r2SCAN run on Cs2Sr8S9 [R-3m, No. 166] finished: density = 3.62 g/cm³, energy above competing phases = 51 meV/atom, cohesive energy = 4.44 eV/atom
r²SCAN+rVV10 run on TlAcTe2 [Fm-3m] finished: density = 8.60 g/cm³, energy above competing phases = 85 meV/atom, cohesive energy = 4.07 eV/atom